{"formula": "Rh2TiHf", "sg": "Fm-3m, No. 225", "xc": "r2SCAN", "electrons per atom (filled shells, Hf 5d)": 2.9, "band centre from the Fermi level (filled shells, Hf 5d) [eV]": -3.47, "electrons per atom (filled shells, Ti 3d)": 2.7, "band centre from the Fermi level (filled shells, Ti 3d) [eV]": -2.59, "electrons per atom (filled shells, Rh 4d)": 8.3, "band centre from the Fermi level (filled shells, Rh 4d) [eV]": -3.51}
{"formula": "U2In3Sn3", "sg": "Pmmm", "xc": "r2SCAN", "electrons per atom (filled shells, In 5p)": 1.8, "band centre from the Fermi level (filled shells, In 5p) [eV]": -3.27, "electrons per atom (filled shells, Sn 5s)": 1.3, "band centre from the Fermi level (filled shells, Sn 5s) [eV]": -7.24, "electrons per atom (filled shells, Sn 5p)": 2.4, "band centre from the Fermi level (filled shells, Sn 5p) [eV]": -2.97}
{"formula": "phenakite-type Be2GeO4", "xc": "r2SCAN", "electrons per atom (filled shells, Ge 4s)": 0.6, "band centre from the valence band top (filled shells, Ge 4s) [eV]": -7.42, "electrons per atom (filled shells, Ge 4p)": 1.0, "band centre from the valence band top (filled shells, Ge 4p) [eV]": -4.35, "electrons per atom (filled shells, O 2p)": 5.0, "band centre from the valence band top (filled shells, O 2p) [eV]": -2.87}
{"formula": "IrMoNbHf", "sg": "F-43m, No. 216", "xc": "r2SCAN", "electrons per atom (filled shells, Ir 5d)": 7.8, "band centre from the Fermi level (filled shells, Ir 5d) [eV]": -3.96}
{"formula": "C12H12N2S2", "sg": "P21, No. 4", "xc": "r2SCAN+rVV10", "electrons per atom (filled shells, C 2p)": 2.8, "band centre from the valence band top (filled shells, C 2p) [eV]": -4.89, "electrons per atom (filled shells, H 1s)": 0.7, "band centre from the valence band top (filled shells, H 1s) [eV]": -5.89, "electrons per atom (filled shells, N 2p)": 3.6, "band centre from the valence band top (filled shells, N 2p) [eV]": -3.13}
{"formula": "V6PtGa", "sg": "Amm2", "xc": "r2SCAN", "electrons per atom (filled shells, V 3d)": 3.9, "band centre from the Fermi level (filled shells, V 3d) [eV]": -1.63, "electrons per atom (filled shells, Pt 5d)": 8.8, "band centre from the Fermi level (filled shells, Pt 5d) [eV]": -4.73, "electrons per atom (filled shells, Ga 4s)": 1.2, "band centre from the Fermi level (filled shells, Ga 4s) [eV]": -7.36}
{"formula": "CoNa2KO4", "sg": "I-42m, No. 121", "xc": "r2SCAN+U", "electrons per atom (filled shells, K 3p)": 6.0, "band centre from the valence band top (filled shells, K 3p) [eV]": -11.91, "electrons per atom (filled shells, Co 3d)": 6.7, "band centre from the valence band top (filled shells, Co 3d) [eV]": -4.92, "electrons per atom (filled shells, O 2p)": 5.0, "band centre from the valence band top (filled shells, O 2p) [eV]": -1.84}
{"formula": "UMn2Tl3Se6", "sg": "C2/m, No. 12", "xc": "r2SCAN+rVV10", "electrons per atom (filled shells, Tl 6s)": 1.9, "band centre from the valence band top (filled shells, Tl 6s) [eV]": -4.91, "electrons per atom (filled shells, Tl 6p)": 1.0, "electrons per atom (filled shells, Mn 3d)": 5.3, "band centre from the valence band top (filled shells, Mn 3d) [eV]": -3.17, "electrons per atom (filled shells, U 6d)": 2.6}
{"formula": "PtRh6Mo3", "sg": "P21/m, No. 11", "xc": "r2SCAN", "electrons per atom (filled shells, Mo 4d)": 5.1, "band centre from the Fermi level (filled shells, Mo 4d) [eV]": -2.94, "electrons per atom (filled shells, Rh 4d)": 8.2, "band centre from the Fermi level (filled shells, Rh 4d) [eV]": -3.26, "electrons per atom (filled shells, Pt 5d)": 8.8, "band centre from the Fermi level (filled shells, Pt 5d) [eV]": -4.04}
{"formula": "Ga5InMg2", "sg": "Pbam, No. 55", "xc": "r2SCAN", "electrons per atom (filled shells, Ga 4p)": 2.2, "band centre from the Fermi level (filled shells, Ga 4p) [eV]": -3.80}
{"formula": "MnNi2Se6", "sg": "C2/m, No. 12", "xc": "r2SCAN+rVV10", "electrons per atom (filled shells, Ni 3d)": 8.6, "band centre from the Fermi level (filled shells, Ni 3d) [eV]": -3.01, "electrons per atom (filled shells, Mn 3d)": 5.3, "band centre from the Fermi level (filled shells, Mn 3d) [eV]": -3.58, "electrons per atom (filled shells, Se 4p)": 4.4, "band centre from the Fermi level (filled shells, Se 4p) [eV]": -3.47}
{"formula": "Bi12SiO20", "sg": "I23", "xc": "r2SCAN", "electrons per atom (filled shells, O 2p)": 5.0, "band centre from the valence band top (filled shells, O 2p) [eV]": -2.32}
{"formula": "Zn3Cs2S4", "sg": "Ibam, No. 72", "xc": "r2SCAN+rVV10", "electrons per atom (filled shells, Cs 5p)": 6.0, "band centre from the valence band top (filled shells, Cs 5p) [eV]": -7.84, "electrons per atom (filled shells, Zn 3d)": 10, "band centre from the valence band top (filled shells, Zn 3d) [eV]": -5.84, "electrons per atom (filled shells, S 3p)": 5.3, "band centre from the valence band top (filled shells, S 3p) [eV]": -1.78}
{"formula": "U6Mn", "sg": "I4/mcm", "xc": "r2SCAN", "electrons per atom (filled shells, U 6d)": 2.7, "band centre from the Fermi level (filled shells, U 6d) [eV]": -2.23, "electrons per atom (filled shells, U 5f)": 3.0, "band centre from the Fermi level (filled shells, U 5f) [eV]": -0.98, "electrons per atom (filled shells, Mn 3d)": 5.7, "band centre from the Fermi level (filled shells, Mn 3d) [eV]": -2.00}
{"formula": "K2TlCeCl6", "sg": "P21/c", "xc": "r2SCAN+U", "electrons per atom (filled shells, Ce 4f)": 1.2, "band centre from the valence band top (filled shells, Ce 4f) [eV]": -0.23, "electrons per atom (filled shells, Cl 3p)": 5.5, "band centre from the valence band top (filled shells, Cl 3p) [eV]": -2.97}
{"formula": "Ti5Si", "sg": "R32, No. 155", "xc": "r2SCAN", "electrons per atom (filled shells, Ti 3d)": 3.0, "band centre from the Fermi level (filled shells, Ti 3d) [eV]": -1.41, "electrons per atom (filled shells, Si 3p)": 3.2, "band centre from the Fermi level (filled shells, Si 3p) [eV]": -3.37}
{"formula": "Fr2BePo2", "sg": "Ibam", "xc": "r2SCAN+rVV10", "electrons per atom (filled shells, Po 6p)": 4.7, "band centre from the valence band top (filled shells, Po 6p) [eV]": -1.33}
{"formula": "C13H11Cl2N2Sb", "sg": "P21/m", "xc": "r2SCAN+rVV10", "electrons per atom (filled shells, N 2p)": 3.5, "band centre from the valence band top (filled shells, N 2p) [eV]": -5.37, "electrons per atom (filled shells, H 1s)": 0.7, "band centre from the valence band top (filled shells, H 1s) [eV]": -5.73, "electrons per atom (filled shells, C 2p)": 2.8, "band centre from the valence band top (filled shells, C 2p) [eV]": -5.22}
{"formula": "Sr2Pd4AuBi3", "sg": "P-4m2", "xc": "r2SCAN+rVV10", "electrons per atom (filled shells, Pd 4d)": 9.4, "band centre from the Fermi level (filled shells, Pd 4d) [eV]": -2.98, "electrons per atom (filled shells, Au 5d)": 9.8, "band centre from the Fermi level (filled shells, Au 5d) [eV]": -4.14, "electrons per atom (filled shells, Bi 6s)": 1.7, "band centre from the Fermi level (filled shells, Bi 6s) [eV]": -11.40}
{"formula": "GaAgTeSe", "sg": "Cc, No. 9", "xc": "r2SCAN+rVV10", "electrons per atom (filled shells, Ag 4d)": 9.9, "band centre from the valence band top (filled shells, Ag 4d) [eV]": -3.68, "electrons per atom (filled shells, Ga 4s)": 1.1, "band centre from the valence band top (filled shells, Ga 4s) [eV]": -7.41, "electrons per atom (filled shells, Ga 4p)": 1.8, "electrons per atom (filled shells, Te 5s)": 1.7}
{"formula": "EuTh4As5", "sg": "C2/m", "xc": "r2SCAN+rVV10", "electrons per atom (filled shells, Eu 5d)": 1.7, "electrons per atom (filled shells, Eu 4f)": 6.8, "band centre from the Fermi level (filled shells, Eu 4f) [eV]": -0.41, "electrons per atom (filled shells, Th 6d)": 2.6, "electrons per atom (filled shells, Th 5f)": 0.5, "band centre from the Fermi level (filled shells, Th 5f) [eV]": -2.06}
{"formula": "CsCdIBr2", "sg": "P21/m", "xc": "r2SCAN+rVV10", "electrons per atom (filled shells, Br 4p)": 5.7, "band centre from the valence band top (filled shells, Br 4p) [eV]": -1.30}
{"formula": "Sc7RhCl12", "sg": "R-3", "xc": "r2SCAN", "electrons per atom (filled shells, Sc 3d)": 1.6, "band centre from the Fermi level (filled shells, Sc 3d) [eV]": -3.07, "electrons per atom (filled shells, Rh 4d)": 8.2, "band centre from the Fermi level (filled shells, Rh 4d) [eV]": -3.40, "electrons per atom (filled shells, Cl 3p)": 5.5, "band centre from the Fermi level (filled shells, Cl 3p) [eV]": -5.93}
{"formula": "Al5Ag", "sg": "Pmmm, No. 47", "xc": "r2SCAN", "electrons per atom (filled shells, Ag 4d)": 9.7, "band centre from the Fermi level (filled shells, Ag 4d) [eV]": -5.96, "electrons per atom (filled shells, Al 3p)": 2.1, "band centre from the Fermi level (filled shells, Al 3p) [eV]": -4.47}